| Compound | Space group | System | Method | Remark | Result |
|---|---|---|---|---|---|
| HfTaTi2O8 | Pmmm | -1% biaxial strain in the (001) plane | CHGNet 0.3.0 (machine-learned potential) | - | strain energy per atom 3.565 meV per atom; average in-plane normal stress (+ tensile, − compressive) -4.826 GPa |
| monoclinic ordered CdS₀.₇₅Se₀.₂₅ | Pm | - | DFT-PBEsol | without LO-TO splitting | top zone-centre optical mode 289 cm-1 |
| rhombohedral Li₄TaCo₃O₈ | R3̄m | - | DFT-PBEsol | - | magnetic moment 0.6 Bohr magnetons per atom |
| Cd6Se5Te | Cm | - | bond-order (force field) | - | shear modulus (VRH average) 19.06 GPa; E_Hill 50.58 GPa |
| GeMoCS | P-6m2 | - | MACE-MPA-0 (machine-learned potential) | - | lowest zone-centre optic mode frequency (negative when imaginary) -185.1 cm-1 |
| Cr₄S₃OBr₄ | - | atomically thin sheet, strained +2% along both in-plane axes | PBE+U | - | valence band maximum below the vacuum level 6.5 eV |
| tetragonal ordered Sn₀.₆₂₅Ge₀.₃₇₅O | P4mm | P4mm site ordering, fraction of unlike pairs = 17% | rVV10 | - | atomic volume 17 Å^3/atom |
| trigonal Bi₈Se₃P | P3m1 | - | r2SCAN+D3(BJ) | - | electronic density of states near the Fermi level (within about 0.4 eV) 0.512 states/eV per atom |